solid Ti(C13H14Si)(NMe2)2 (C13H14Si has SMILES c1c[cH-]c([Si]2(c3cc[cH-]c3)CCC2)c1), molecular crystal, SG P1̄, 2 f.u./primitive cell, hypothetical packing modeled on the Zr analog
functional: rev-vdW-DF2
⟨Ti–N⟩: 1.984 angstrom
⟨Ti–C⟩: 2.479 angstrom
closest approach of carbon and hydrogen atoms in different molecules: 2.64 angstrom
closest approach of hydrogen atoms in different molecules: 2.18 angstrom
closest approach of carbon atoms in different molecules: 3.42 angstrom

solid Ti(C6H7N2)2(NMe2)2 (C6H7N2 has SMILES CN=c1cccc[n-]1), molecular crystal, space group Fdd2, 2 formula units per primitive cell
functional: rev-vdW-DF2
⟨Ti–N⟩: 2.089 angstrom
closest approach of carbon and hydrogen atoms in different molecules: 2.71 angstrom
closest approach of hydrogen atoms in different molecules: 2.20 angstrom
closest approach of carbon atoms in different molecules: 3.58 angstrom